{"compound": "Zr₄PdPt", "space_group": "P4/mcc, No. 124", "method": "r²SCAN", "main component V_zz of the EFG tensor at Pt [×10²¹ V/m²]": -11.6, "Pt-site field-gradient asymmetry parameter": 0.00}
{"compound": "NbCo₃", "space_group": "P6₃/mmc, No. 194", "method": "r2SCAN with spin–orbit coupling", "Nb orbital moment for magnetization along the b axis [μ_B]": 0.003}